Simulation summary

TaCo2Ga in Fm-3m was studied in LDA, where its magnetic moment per atom equals 0.38 μB per atom.